formula; symmetry; theory; width of the energy range where the principal components of Re ε differ in sign [eV]; average imaginary part of the interband relative permittivity (800–2500 nm)
RhTi₃C₂; No. 194; r2SCAN; 0.00; 34